Calculations on KAgPd2F6 in Pmn21 with r2SCAN yield a magnetization M of 0.00 Bohr magnetons per atom. With r2SCAN, we obtain for Li2Lu2ON2 in R-3m a magnetization M of 0.00 Bohr magnetons per atom. With HSE06, we obtain for InAl3P4 in Pm a magnetization M of 0.00 Bohr magnetons per atom. Calculations on Ti4MoAl5 in P4/m with r2SCAN yield a magnetization M of 0.03 Bohr magnetons per atom. With r2SCAN, we obtain for Li3AsF6 in Fmm2 a magnetization M of 0.00 Bohr magnetons per atom. Calculations on CsLiFe2S4 in Cm with r2SCAN yield a magnetization M of 0.00 Bohr magnetons per atom. With PBE, we obtain for La2Cu2In in P4/mbm a magnetization M of 0.00 Bohr magnetons per atom. Calculations on MnFe3B in Pmmn with r2SCAN yield a magnetization M of 1.99 Bohr magnetons per atom. With r2SCAN+rVV10, we obtain for CuGe2O5(OH) in Pmn21 (remark: the magnetic order is undecided) a magnetization M of 0.20 Bohr magnetons per atom. With r2SCAN, we obtain for TlSrF3 in P21/m a magnetization M of 0.00 Bohr magnetons per atom. Calculations on La2Pd7Au3 in R3m with r2SCAN+rVV10 yield a magnetization M of 0.00 Bohr magnetons per atom. With r2SCAN, we obtain for half-Heusler TiCoAs a magnetization M of 0.00 Bohr magnetons per atom.